| compound | space group | case | theory | remark | result |
|---|---|---|---|---|---|
| cubic TaW₂Co | Fm3̄m | - | HSE06 hybrid DFT | not the ground state | N(E) within ~0.2 eV of E_F 0.368 states/eV per atom; spin polarization near E_F 25.21 %; largest single-site spin moment (m_max) 1.940 μB |
| tetragonal O | I4/mmm | at 6 GPa | r2SCAN+D3(BJ) | - | mean atomic volume 9.2 A^3/atom |
| monoclinic In₂Cu₃SnSb₃ | Cm | -3% uniaxial strain along [010] | DFT (PBEsol) | - | mean atomic volume 21.8 A^3/atom |
| rhombohedral Rh₃Sn₄ | R3̄m | - | HSE06 hybrid DFT | - | E_form -0.50 eV/atom |
| rhombohedral YCuS₂ | R3̄m | - | B1WC | - | theoretical E_g 2.99 eV |
| monoclinic Ag₂HgSiSeTe₃ | Cm | - | MACE-MPA-0+D3(BJ) (machine-learned potential) | - | E_form -0.08 eV/atom |
| rhombohedral Sr₂RhZn | R3m | - | r2SCAN meta-GGA | - | mean atomic volume 32.5 A^3/atom |
| LaMn2GeSi | I4mm | +1.5% biaxial strain in the (001) plane, other dimensions held | PBEsol+DMFT | - | theoretical E_g 0.00 eV |